Simulation summary

When an H atom (of a hydroxyl; nearest O at 0.967 and 2.73 Å; its O has Ga at 1.92 Å (which has 4 O), Ga at 1.96 Å (4 O)) at an O vacancy holding two H (charge +2; as one H on metal and a hydroxyl; the missing O was bonded to 2 In and 1 Ga; nearest metals Ga at 1.7 Å, In at 2.0 Å, In at 2.4 Å, Ga at 3.3 Å and Zn at 3.8 Å) in low-density amorphous structure of InGaZnO4 at 4.75 grams per cubic centimetre is calculated with LAK on r2SCAN geometries (remark: such values missed their lab check, which had only other elements; a learned potential made the glass), the quadrupolar coupling C_Q(²H) is 0.298 MHz and the electric field gradient asymmetry parameter is 0.10.